ωB97X-D3(BJ) run on gaseous LiCp⁺, doublet, cation of: (cyclopentadienyl)lithium finished: Hirshfeld atomic charge of Li = 0.62 e, Hirshfeld partial charge on the cyclopentadienyl (Cp) ligand = 0.38 e, integrated spin density on the Li atom (Hirshfeld partitioning) = 0.04, Hirshfeld spin population on the Cp ligand = 0.96